DFT results

Q: What does r2SCAN give for a slab cut parallel to the (110) plane of InSb (thickness ~9 Å, As replacing the outermost Sb atoms)?
A: The EA is 4.17 eV.

Q: What does PBEsol give for zinc-blende Sn₀.₅Ge₀.₅?
A: The volume per atom is 28.6 Å3/atom.